DFT results

[rev-vdW-DF2] CH2CHCH2O adsorbed on CO-precovered Rh(111) with 5.7 CO per nm², 1.57 nm² surface supercell (remark: this method missed its lab check on clean surfaces): formation energy referenced to gas-phase CH4, H2O and H2 = 2.39 eV
[r2SCAN+rVV10] Hf(NMe2)4 adsorbed on hydroxylated β-Ga2O3(010), with 5.8 terminal OH and 5.8 bridging OH per nm², coverage 0.73 × 10¹⁴ cm⁻², molecular state (remark: at best metastable, as a reacted form is lower in r2SCAN+rVV10): deformation energy of the surface = 1.31 eV, adsorbate distortion energy = 1.60 eV, adsorbate-surface interaction energy E_int at the adsorbed geometry = -4.70 eV, nonlocal correlation contribution to the adsorption energy (dispersion) = -0.97 eV
[r2SCAN on r2SCAN+rVV10 geometries] clean TiN(100) slab, surface Ti atom (bonded to 5 N, and to N of the adsorbate; 0.1 Å below the adsorbate-free surface's top heavy atom) beside intact adsorbed trisilylamine, adsorbed at a surface density of 0.86 × 10¹⁴ per cm² (remark: at best metastable, as a reacted form is lower): ground-state partial charge on Ti from Bader analysis = 1.79 e, QTAIM charge of Ti in the presence of the core hole, including the hole's charge = 1.42 e
[ωB97M-V//ωB97X-D3(BJ)] gas-phase electron-impact dissociative ionization SiF + e⁻ → F⁺ + Si + 2e⁻ (remark: not checked against measurements): minimum energy thermochemically required for the reaction at 0 K = 23.56 eV